First-principles data

HSE06 on r²SCAN geometries predicts that a Zn atom (neighbours O at 1.93, 1.95, 2.01 and 2.17 Å; nearest metal In at 2.97 Å; 2.18 Å from the defect) at an O vacancy (charge +1; the missing O was bonded to 3 In and 1 Zn; nearest metals In at 2.1 Å, Zn at 2.2 Å, In at 2.3 Å, In at 2.5 Å and Ga at 3.3 Å) in amorphous In-Ga-Zn oxide (In:Ga:Zn = 2:1:1) (remark: not checked against measurements; a learned potential made the glass; it may ionize in a larger cell; the isotropic part lacks core polarization; this form is never the stable one in HSE06) has a contact hyperfine coupling to the Zn-67 nucleus of 36.8 MHz, a smallest-magnitude principal value of the ⁶⁷Zn hyperfine tensor of 35.2 MHz, an intermediate-magnitude ⁶⁷Zn A-tensor principal component of 35.6 MHz and a ⁶⁷Zn hyperfine tensor eigenvalue of greatest magnitude of 39.6 MHz. rev-vdW-DF2//PBE0-D3(BJ) predicts that the gas-phase reaction AlH3 → AlH + H2 (remark: the same calculation in ωB97M-V missed its lab check) has a ΔHr(T = 298 K) of 112.1 kJ/mol. rev-vdW-DF2 gives the reaction AlH2(N(CH3)2)* → AlH2* + N(CH3)2* on Al-terminated γ-TiAl(110) a breaking Al-N bond distance at the TS of 3.20 Å, a ν_imag of the transition state (magnitude, slab frozen) of 99 1/cm, a total net Bader charge of the adsorbed species in the TS geometry of -1.42 e and a ΔZPE‡ (forward) of -0.05 eV. RPBE//rev-vdW-DF2 predicts that the bond scission of adsorbed CH₃CH₂C that gives CH₃CHC* and H* on rhodium (211) has an ETS − EIS, with the adsorbed reactant as initial state of 0.72 eV.